bcc Mo(211) with a flat, clean surface, primitive surface cell by DFT-r2SCAN (remark: not checked against measurements) => probability of electron reflection into another band 0.16